Formula; Space group; Method; Surface formation energy [J/m2]
Sc₆S₅ (101̄); C2/m; r2SCAN; 0.7